Computed values

Formula, System, Functional, Remark, Result
gaseous TaF2(OH), name: difluoro(hydroxo)tantalum, B2GP-PLYP-D3(BJ)//ωB97X-D3(BJ), not checked against measurements, ionization energy without geometry relaxation 7.57 eV; adiabatic ionization energy 7.48 eV; adiabatic electron affinity EA_ad 0.48 eV; vertical detachment energy of the anion 1.08 eV
gaseous HfF(OH)2, name: fluorodihydroxohafnium, r²SCAN-D4//ωB97X-D3(BJ), not checked against measurements, ionization energy without geometry relaxation 7.30 eV; adiabatic ionization energy 6.93 eV; vertical electron affinity 0.40 eV; adiabatic electron affinity EA_ad 0.55 eV; vertical detachment energy of the anion 1.03 eV
gaseous WBr6, name: tungsten hexabromide, B2GP-PLYP-D3(BJ)//ωB97X-D3(BJ), not checked against measurements, ionization energy without geometry relaxation 9.81 eV; adiabatic ionization potential with rearrangement of the cation 9.15 eV; vertical electron affinity 3.71 eV; adiabatic electron affinity EA_ad 3.90 eV; vertical detachment energy of the anion 3.88 eV
gaseous SbH2(SH), name: dihydrido(sulfanyl)antimony, r²SCAN-D4//ωB97X-D3(BJ), not checked against measurements, ionization energy without geometry relaxation 9.41 eV; adiabatic ionization energy 8.83 eV; adiabatic electron affinity EA_ad 0.61 eV; vertical detachment energy of the anion 1.29 eV
gaseous SiFCl2I, name: dichlorofluoroiodosilane, ωB97M-V//ωB97X-D3(BJ), -, ionization energy without geometry relaxation 10.26 eV; adiabatic ionization energy 9.85 eV
gaseous TaCl5(PMe3), name: pentachloro(trimethylphosphine)tantalum, PBE0-D3(BJ)//ωB97X-D3(BJ), not checked against measurements, ionization energy without geometry relaxation 9.40 eV; adiabatic ionization energy 8.67 eV; vertical electron affinity 1.83 eV; adiabatic electron affinity EA_ad 2.13 eV; vertical detachment energy of the anion 2.44 eV
gaseous SnHEt, name: ethylhydridotin, ωB97M-V//ωB97X-D3(BJ), not checked against measurements, ionization energy without geometry relaxation 8.19 eV; adiabatic ionization energy 7.84 eV; vertical electron affinity 0.88 eV; adiabatic electron affinity EA_ad 0.95 eV; vertical detachment energy of the anion 0.97 eV
gaseous SiMe(NH2), name: amido(methyl)silicon, ωB97M-V//ωB97X-D3(BJ), not checked against measurements, ionization energy without geometry relaxation 8.35 eV; adiabatic ionization energy 7.93 eV
gaseous butyrolactone, name: γ-butyrolactone, ωB97M-V//ωB97X-D3(BJ), -, ionization energy without geometry relaxation 10.26 eV; adiabatic ionization energy 9.90 eV
gaseous BeMe, name: methylberyllium, B2GP-PLYP-D3(BJ)//ωB97X-D3(BJ), not checked against measurements, ionization energy without geometry relaxation 7.86 eV; adiabatic ionization energy 7.85 eV; vertical electron affinity 0.44 eV; adiabatic electron affinity EA_ad 0.48 eV; vertical detachment energy of the anion 0.47 eV
gaseous SiH3Me, name: methylsilane, CCSD(T)//ωB97X-D3(BJ), not checked against measurements, ionization energy without geometry relaxation 11.76 eV; adiabatic ionization energy 10.47 eV
gaseous B(OiPr), name: isopropoxoboron, CCSD(T)//ωB97X-D3(BJ), not checked against measurements, ionization energy without geometry relaxation 8.99 eV; adiabatic ionization energy 8.64 eV
gaseous PtO(OH), name: hydroxooxoplatinum, PBE0-D3(BJ)//ωB97X-D3(BJ), not checked against measurements, ionization energy without geometry relaxation 10.27 eV; vertical electron affinity 2.35 eV; adiabatic electron affinity EA_ad 2.79 eV; vertical detachment energy of the anion 3.01 eV
gaseous NEt, name: ethylnitrene, r²SCAN-D4//ωB97X-D3(BJ), not checked against measurements, ionization energy without geometry relaxation 10.56 eV; adiabatic ionization potential with rearrangement of the cation 6.86 eV; vertical electron affinity 0.12 eV; vertical detachment energy of the anion 0.27 eV
gaseous HfCp(NH2), name: amido(cyclopentadienyl)hafnium, CCSD(T)//ωB97X-D3(BJ), not checked against measurements, ionization energy without geometry relaxation 6.26 eV; adiabatic ionization energy 6.02 eV; vertical electron affinity 0.35 eV; adiabatic electron affinity EA_ad 0.42 eV; vertical detachment energy of the anion 0.43 eV
gaseous Te(SiMe3)2, name: bis(trimethylsilyl)tellurium, ωB97M-V//ωB97X-D3(BJ), not checked against measurements, ionization energy without geometry relaxation 7.65 eV; adiabatic ionization energy 7.30 eV
gaseous C2F3Br, name: bromotrifluoroethylene, r²SCAN-D4//ωB97X-D3(BJ), this method's mean absolute error is over its lab check's limit, ionization energy without geometry relaxation 9.51 eV
gaseous FeCpCl(CO)2, name: dicarbonylchloro(cyclopentadienyl)iron, ωB97M-V//ωB97X-D3(BJ), not checked against measurements, ionization energy without geometry relaxation 7.94 eV; adiabatic ionization energy 7.61 eV; vertical electron affinity 0.59 eV; adiabatic electron affinity EA_ad 1.34 eV; vertical detachment energy of the anion 2.04 eV
gaseous Mo(NtBu)2F2, name: bis(tert-butylimido)difluoromolybdenum, B2GP-PLYP-D3(BJ)//ωB97X-D3(BJ), not checked against measurements; spin-contaminated, ionization energy without geometry relaxation 9.43 eV; adiabatic ionization energy 8.69 eV
gaseous SrCl2, name: strontium dichloride, PBE0-D3(BJ)//ωB97X-D3(BJ), not checked against measurements, ionization energy without geometry relaxation 9.91 eV; adiabatic ionization energy 9.10 eV; vertical electron affinity 1.01 eV; adiabatic electron affinity EA_ad 1.14 eV; vertical detachment energy of the anion 1.28 eV
gaseous AlH(NH2)2, name: diamidohydridoaluminium, B2GP-PLYP-D3(BJ)//ωB97X-D3(BJ), -, ionization energy without geometry relaxation 9.38 eV
gaseous NMe2Pr, "name: N,N-dimethylpropylamine", B2GP-PLYP-D3(BJ)//ωB97X-D3(BJ), -, ionization energy without geometry relaxation 8.26 eV; adiabatic ionization energy 7.51 eV
gaseous RhCp(C4H6), name: (butadiene)(cyclopentadienyl)rhodium, ωB97M-V//ωB97X-D3(BJ), not checked against measurements, ionization energy without geometry relaxation 7.27 eV; adiabatic ionization energy 6.78 eV
gaseous MoCl5(NHMe2), name: pentachloro(dimethylamine)molybdenum, B2GP-PLYP-D3(BJ)//ωB97X-D3(BJ), not checked against measurements, ionization energy without geometry relaxation 8.18 eV; vertical electron affinity 3.26 eV; adiabatic electron affinity EA_ad 3.66 eV; vertical detachment energy of the anion 3.79 eV